Calculated properties

Calculations on an O atom (bonded to 2 In, 1 Ga and 1 Zn; 3.17 Å from the defect) at an O vacancy (charge +2; the missing O was bonded to 1 In, 2 Ga and 1 Zn; nearest metals In at 2.2 Å, Zn at 2.4 Å, Ga at 2.5 Å, Ga at 2.8 Å and In at 3.1 Å) in amorphous InGaZnO4 generated with a cooling rate of 3 K/ps with r2SCAN meta-GGA (remark: not checked against measurements; a learned potential made the glass; without the cell's charged background, about 0.2 eV higher per unit of positive charge; with the core hole its sign may differ) yield an O 1s binding energy shift without final-state effects, relative to the O average in the defect-free film of 0.12 eV and an O 1s binding energy shift in the initial-state approximation, relative to the same atom without the defect of 0.29 eV.